Simulation summary

Calculations on Hf3Sb on amorphous Al2O3 with r²SCAN (remark: a learned potential made the glass) yield a vacuum WF of the gate electrode with the dielectric removed of 3.68 eV and a work of adhesion W<sub>ad</sub> for rigid separation of 1.88 J/m^2. Calculations on a film of Ti<sub>3</sub>Mg on a-Al<sub>2</sub>O<sub>3</sub> with r²SCAN (remark: a learned potential made the glass) yield a vacuum WF of the gate electrode with the dielectric removed of 3.37 eV and a work of adhesion W<sub>ad</sub> for rigid separation of 2.92 J/m^2. Calculations on a film of ReSi<sub>3</sub> on a-Al<sub>2</sub>O<sub>3</sub> with r²SCAN (remark: a learned potential made the glass) yield a vacuum WF of the gate electrode with the dielectric removed of 4.81 eV and a work of adhesion W<sub>ad</sub> for rigid separation of 1.48 J/m^2. Calculations on a film of Mo<sub>3</sub>Ag on a-HfO<sub>2</sub> with r²SCAN (remark: a learned potential made the glass) yield a vacuum WF of the gate electrode with the dielectric removed of 3.99 eV and a work of adhesion W<sub>ad</sub> for rigid separation of 1.40 J/m^2. With r²SCAN, we obtain for a film of Nb<sub>3</sub>Bi on a-ZrO<sub>2</sub> (remark: a learned potential made the glass) a vacuum WF of the gate electrode with the dielectric removed of 4.01 eV and a work of adhesion W<sub>ad</sub> for rigid separation of 0.953 J/m^2. With r²SCAN, we obtain for a film of Sn<sub>3</sub>Sc on a-Al<sub>2</sub>O<sub>3</sub> (remark: a learned potential made the glass) a vacuum WF of the gate electrode with the dielectric removed of 3.47 eV and a work of adhesion W<sub>ad</sub> for rigid separation of 1.29 J/m^2. With r²SCAN, we obtain for a film of Pt<sub>3</sub>Tc on a-Al<sub>2</sub>O<sub>3</sub> (remark: a learned potential made the glass) a vacuum WF of the gate electrode with the dielectric removed of 5.05 eV and a work of adhesion W<sub>ad</sub> for rigid separation of 1.64 J/m^2. With r²SCAN, we obtain for RuY on amorphous Al2O3 (remark: a learned potential made the glass) a vacuum WF of the gate electrode with the dielectric removed of 2.82 eV and a work of adhesion W<sub>ad</sub> for rigid separation of 2.67 J/m^2.